Calculated properties

DFT-r2SCAN gives a complex of a missing oxygen atom and lanthanum incorporated on the hafnium sublattice in ordered Hf₀.₅Zr₀.₅O₂ (Pc, No. 7) (polar orthorhombic phase, Hf and Zr in alternate (001) planes, charge -3, on the O site with 2 Hf at 2.04 to 2.13 Å and 1 Zr at 2.17 Å) (remark: such values missed their lab check, which had only other elements) an initial-state Zr 3d core-level binding energy shift relative to the pristine crystal for an atom 2.7 Å from the defect center of -1.24 eV, an initial-state Zr 3d core-level binding energy shift relative to the pristine crystal for an atom 3.2 Å from the defect center of -0.89 eV and an initial-state Zr 3d core-level binding energy shift relative to the pristine crystal for an atom 3.3 Å from the defect center of -0.95 eV.